Calculated properties

| Compound | Symmetry | Theory | Shear modulus of elasticity [GPa] | Young's modulus E [GPa] |
|---|---|---|---|---|
| PbHg6Al8Te20 | I-4 | r2SCAN+rVV10 | 17 | 43 |